DFT (PBEsol) predicts that a neutral arsenic-on-aluminum antisite defect (site 1 of 3) in Al₃Ga₂As₄Sb in Imm2, No. 44 (30-atom supercell, elemental reference states) has an E_form of 2.18 eV.